* monoclinic Y2C3N6 (space group C2/m, monoclinic), Ga_C center (site 1 of 2), 1 of 9 replaced: HSE06 calculated largest eigenvalue gap in the neighborhood of the Fermi level 2.972 eV, calculated HOMO-LUMO gap 0.898 eV, total spin magnetic moment of the cell 1 Bohr magnetons, largest on-site spin moment 0.326 Bohr magnetons
* monoclinic MnSb4Se7 (space group C2/m, monoclinic): HSE06 (remark: not the ground state) calculated largest eigenvalue gap in the neighborhood of the Fermi level 0.778 eV, calculated HOMO-LUMO gap 0.778 eV, largest on-site spin moment 4.583 Bohr magnetons
* MgAl2O4 spinel (space group Fd-3m), Ti substituting for Mg, 1 in 8: GW (G0W0@r2SCAN) calculated largest eigenvalue gap in the neighborhood of the Fermi level 5.300 eV, calculated HOMO-LUMO gap 2.676 eV
* hexagonal Ca3AsP2 (space group P-62m, hexagonal), v_Ca (q = 0) center (site 1 of 2), 36-site supercell: optPBE-vdW calculated largest eigenvalue gap in the neighborhood of the Fermi level 0.322 eV, calculated HOMO-LUMO gap 0.000 eV